With ωB97M(2) with measured sublimation enthalpies, we obtain for the reaction WOF4(g) + 3/2 N2H4(g) → W(s) + 3/2 N2(g) + H2O(g) + 4 HF(g) (remark: the same calculation in ωB97M-V missed its lab check) a reaction enthalpy at 298 K of 0.46 eV.